Computed values

Task: estimate the DFT (r2SCAN) result for the 17 O atoms (those within 4 Å of the defect) at an O vacancy holding one H (charge -1; as H on metal; the missing O was bonded to 2 In and 2 Zn; nearest metals In at 1.7 Å, Zn at 1.8 Å, In at 2.1 Å, Zn at 2.3 Å and Ga at 3.4 Å) in low-density a-InGaZnO4 model with ρ = 5.24 g·cm⁻³ (remark: not checked against measurements; a learned potential made the glass; it may ionize in a larger cell; metals trap two of the electrons, and in HSE06 such forms are almost never as stable as charge +1; without the cell's charged background, about 0.2 eV higher per unit of positive charge).
Answer: mean initial-state ΔEB(O 1s) relative to the same atoms with no defect -0.14 eV